{"formula": "WO2F2", "sg": "Cmcm", "xc": "r²SCAN+rVV10", "calculated direct gap E_g,dir [eV]": 4.237}
{"formula": "cubic perovskite GeTiO3", "xc": "DFT-r2SCAN", "remark": "doubtful", "direction-averaged hole mass m_h (harmonic mean) [m₀]": 1.448}